Ca3AsBr3 (space group Pm-3m, cubic) by r²SCAN → bulk modulus 38 GPa
La2Ni4Zn3 (space group R-3m, rhombohedral) by GGA-PBE → bulk modulus 93 GPa
B33 ZrNi (space group Cmcm, orthorhombic) by r²SCAN → bulk modulus 147 GPa
IrZn (space group P63/mmc, hexagonal) by r²SCAN → bulk modulus 233 GPa